Computed values

At the DFT-LDA level, m-phase ZrO2 (P21/c), La dopant at 6.25% of cation sites, O vacancies at 1.56% (charge-compensating) and 1.56% (uncompensated) of O sites (fully relaxed, single Zr30La2O62 SQS) (remark: not checked against measurements) shows a theoretical band gap (counting any defect levels) of 0.2 eV.

According to HSE06+D3(BJ)//r²SCAN+rVV10, Zn4 cluster on H-terminated Si(111) (one H per top Si atom) (lowest total energy among the structures sampled, no cluster-surface reaction) (remark: the same calculation in r2SCAN+rVV10 missed its lab check) has an island binding energy per atom with respect to well-separated adatoms (> 0 if bound) of 0.10 eV, an Eb/n relative to isolated gas-phase atoms (positive = bound) of 0.36 eV and a dissociation energy into adsorbed 2-atom and 2-atom clusters of 0.18 eV.

According to DD-PBE0, O interstitial in amorphous Ga-Zn-O (Ga:Zn = 2:1) (site hosting a peroxo group at defect charge 0, one O having Ga neighbors at 1.86 and 1.92 Å, its partner Ga at 2.04 Å and Zn at 2.11 Å) (remark: a learned potential made the glass; not checked against measurements, and a related check on crystals missed; a single hole may be bound too weakly; one site in one model; a lower form of another sort isn't counted) has a charge-state transition level (0/1-) under the CBM of 2.00 eV, a charge-state transition level (1-/2-) under the CBM of 2.71 eV, a charge-state transition level (0/1-) referenced to the VBM of 2.08 eV and a charge-state transition level (1-/2-) referenced to the VBM of 1.38 eV.

According to r²SCAN+rVV10, a cluster of 2 Ir atoms on the bare GaN(10-10) surface (prior to any reaction with the substrate) (remark: this method missed its lab check) has an energy of the heaped or upright form less the flat-lying form of 1.99 eV.

According to PBEsol ΔSCF on r²SCAN+rVV10 geometries, a surface N atom (bonded to 3 Si; 3.0 Å below the surface's top heavy atom; one of 11 alike) of a-Si3N4 surface at coverages of 4.3 nm⁻² for NH2 and 4.3 nm⁻² for NH (remark: its lab check passed, but had no case like this; one small patch, and a learned potential made the glass; the surface is metastable, as it has a lower form) has a binding energy Eb of the nitrogen 1s level with respect to the vacuum level on a scale anchored to one measured peak of 401.25 eV and a N 1s binding energy shift relative to the substrate peak of 0.08 eV.

At the optB88-vdW//rev-vdW-DF2 level, Cl atom transfer from adsorbed Al(C2H5)Cl2 to the Al-terminated Al3Ti(110) surface, leaving Al(C2H5)Cl* (remark: the same calculation in rev-vdW-DF2 missed its lab check; the top lies below the separated reactants or products) shows an activation energy from the adsorbed reactant of 0.21 eV and a transition-state level on the energy profile, with the gas-phase reactant as zero of -1.61 eV.

At the DFT (r2SCAN) level, diffusion of Mo-site In via Mo vacancies in Mo (path: the lowest for long-range travel) shows an E_mig of 1.67 eV.

At the transition-state theory with Eckart tunneling on ωB97M-V//ωB97X-D3(BJ) level, the gas-phase formation of MoClF5 and SiH2ClF from MoF6 and SiH2Cl2 via ligand exchange (remark: not checked against measurements) shows a log10 per-collision reaction probability (HPL, 100 °C) of -20.0, a log10 per-collision reaction probability (HPL, 200 °C) of -17.0, a log10 per-collision reaction probability (HPL, 300 °C) of -14.9 and a log10 per-collision reaction probability (HPL, 400 °C) of -13.5.

At the transition-state theory with Eckart tunneling on PW6B95-D3(BJ)//ωB97X-D3(BJ) level, the gas-phase ligand exchange Ti(N(CH3)2)4 + SiH2Cl2 → Ti(N(CH3)2)3Cl + SiH2ClN(CH3)2 (remark: not checked against measurements; overstated, as the saddle lies below the reactants) shows a log10 k at 100 °C (high-pressure limit, k in cm³ molecule⁻¹ s⁻¹) of -16.6, a log10 k at 200 °C (high-pressure limit, k in cm³ molecule⁻¹ s⁻¹) of -16.6, a log10 k at 300 °C (high-pressure limit, k in cm³ molecule⁻¹ s⁻¹) of -16.6 and a log10 k at 400 °C (high-pressure limit, k in cm³ molecule⁻¹ s⁻¹) of -16.6.

At the rev-vdW-DF2 level, CHOH* on O-precovered Ru(0001), 3.9 O nm⁻² (A = 1.02 nm²) shows a Bader charge on the adsorbate (net) of -0.28 e, a change in work function due to adsorption of -0.44 eV and a wavenumber of the stiffest harmonic adsorbate mode of 3518 1/cm.

According to HSE06 ΔSCF on r²SCAN+rVV10 geometries, a C atom (in C4H12NSi; bonded to N and 3 C) of reacted SiH2(NHtBu)2 (split into C4H12NSi (on Hf and O) and C4H10N (on Hf)) on bare, unpassivated (-111) surface of the monoclinic polymorph of HfO2 (surface coverage 0.76 nm⁻²) (remark: not checked against measurements; other products may be lower) has a core-level C 1s binding-energy shift (relative to C bonded to N and 3 C in gaseous SiH2(NHtBu)2) of 0.56 eV.

At the PBEsol on HSE06 geometries level, the Si_Zr defect in m-ZrO2 (charge -1, spin 1/2, about C1 symmetry, nucleus: O with 1 Si at 1.69 Å and 2 Zr at 2.15 to 2.16 Å, 1.69 Å from the atom with the most spin) shows an a_iso(¹⁷O) of -27.5 MHz, an anisotropic ¹⁷O hyperfine coupling constant b (A∥ = a + 2b) of -7.53 MHz, a ¹⁷O quadrupolar coupling constant CQ of 2.11 MHz and a local spin population from Voronoi analysis of 0.047 electrons.

According to binary-encounter-Bethe (BEB) theory on Hartree-Fock orbitals with an ωB97M-V threshold, gaseous AsFBr2 (name: dibromofluoroarsine) (remark: not checked against measurements) has an electron-impact ionization rate constant (Maxwellian EEDF, Te = 2 eV) of 2.6e-16 m³/s, an electron-impact ionization rate constant (Maxwellian EEDF, Te = 3 eV) of 2.4e-15 m³/s, an electron-impact ionization rate constant (Maxwellian EEDF, Te = 5 eV) of 1.6e-14 m³/s and an electron-impact ionization rate constant (Maxwellian EEDF, Te = 10 eV) of 8.4e-14 m³/s.

According to HSE06-D3(BJ)//r²SCAN+rVV10, a full inhibitor layer of butylamine (bound by BuNH2 + OH* → C4H10N* + H2O) on a-SiO2 (4.1 OH/nm²) (1.45 nm² supercell, coverage of 3.4 molecules/nm²) (remark: r2SCAN+rVV10 missed its lab check on layers' densities and losses; one patch of a glass that a learned potential made; the full layer is unfavourable at 200 °C and 100 Pa; the slab has a lower form; this layer may not form) has an average reaction energy per molecule of 0.11 eV and a reaction energy of putting back the most weakly held molecule of 0.30 eV.

At the PBEsol ΔSCF on r²SCAN+rVV10 geometries level, a Ga atom (bonded to 3 C, and to O of the surface) of intact adsorbed GaMe3 on bare non-crystalline InGaZnO4 (surface coverage 0.86 nm⁻²) (remark: its lab check passed, but had no case like this; one small patch, and a learned potential made the glass; at best metastable, as a reacted form is lower) shows a Ga 2p3/2 binding energy shift relative to the substrate peak of -0.68 eV.

At the PBE0-D3(BJ)//ωB97X-D3(BJ) level, SO2Cl → SO2 + Cl (gas phase) (remark: not checked against measurements) shows a bond dissociation energy at 0 K of 0.75 eV.

At the r²SCAN+rVV10 level, H-covered Ir(100) at a coverage of 27.2 H atoms/nm², starting from the clean surface (cell area 1.18 nm²) (remark: from a provisional projection) shows an average ICOHP of the H-Ir bonds for added H coordinated to 2 Ir of -2.16 eV and an avg. H-Ir bond order from ICOBI, added H on 2 Ir of 0.30.

According to ωB97M-V//ωB97X-D3(BJ), the gas-phase dissociation SnCl3(OMe)⁺ → SnCl3⁺ + OCH3 (remark: not checked against measurements) has an energy of dissociation at 0 K of 1.74 eV.

At the B3LYP-D4/C-PCM with 12 explicit outer waters level, aqueous [SiO(C2H2O3)(OH)2]²⁻ (tetrahedral, singlet, ligand bound by 1 alcohol O; ligand, in any protonation state: glycolate) shows a mean bond length from Si to the ligand's alcohol O of 1.664 Å, a ⟨r(Si–O_oxo)⟩ of 1.588 Å, a Si–O(H) bond length (avg.) of 1.655 Å, a number of hydrogen bonds donated to outer-sphere water molecules of 1 and a number of HOH···solute hydrogen bonds from the outer waters of 8.

At the PBEsol ΔSCF on r²SCAN+rVV10 geometries level, a C atom (in a molecule with no bond to the surface; bonded to 3 H and Si; C-Si 1.84 Å) of intact adsorbed SiMe3Cl on amorphous Al2O3 with 7.2 OH per nm² (coverage 0.90 per nm²) (remark: its lab check passed, but had no case like this; one small patch, and a learned potential made the glass; the surface is metastable, as it has a lower form; at best metastable, as a reacted form is lower) shows a C 1s binding energy (referenced to the vacuum level of the adsorbate-free surface, calibrated to one measured line) of 288.53 eV.

At the DFT (r2SCAN) level, an O atom (bonded to 2 In and 2 Zn; 3.03 Å from the defect) at an O vacancy (charge +2; the missing O was bonded to 1 In, 1 Ga and 2 Zn; nearest metals Zn at 1.8 Å, In at 2.3 Å, Zn at 2.5 Å, Zn at 3.0 Å and Ga at 3.1 Å) in a-In–Ga–Zn–O with cation ratio In:Ga:Zn = 1:1:2 (remark: not checked against measurements; a learned potential made the glass; includes a lasting rearrangement of the glass; without the cell's charged background, about 0.2 eV higher per unit of positive charge; with the core hole its sign may differ) shows an initial-state O 1s core-level binding energy shift relative to the O average in the defect-free film of -0.23 eV and an O 1s binding energy shift in the initial-state approximation, relative to the same atom without the defect of 0.08 eV.

According to ωB97M-V/SMD//B3LYP-D4, the wet-etch reaction in which aqueous HF2⁻ breaks the Ge-Ge bond of germanium modeled as a GeF3-GeH3 cluster (3 additional explicit H₂O, etchant at 1 mol L⁻¹, associative reaction path) (remark: this method missed its lab check; no saddle was found, so a constrained structure stands in for it) has a Gibbs free energy of the first transition state (Ge-F bond formation) relative to the separated reactants at 25 °C of 31.6 kJ mol⁻¹.

According to rev-vdW-DF2//r²SCAN+rVV10, the etch step *NH2 + *NH → *N + NH3(g) (NH3 forming from NH2 and a neighbouring NH; once the site has reacted with 3 HF) on bare (10-10) facet of AlN (cell area 0.93 nm²) (remark: not checked against measurements; the initial surface may have a lower form) has an E_rxn to the isolated products of 4.52 eV and a surface reaction energy before product desorption of 2.63 eV.

According to DFT (r2SCAN), an Mg atom inserted into amorphous Cu50Ta50 (inserted into the largest voids, then relaxed, average over sites) (remark: a learned potential made the glass) has a Bader effective charge of Mg at its stable site, positive for electron loss of 1.56 e, a Bader atomic volume of Mg in the relaxed resting position of 5.3 Å3, a Mg magmom, relaxed site of 0.0 μB and a shortest Mg–X distance (X = any atom), relaxed geometry of 2.48 Å.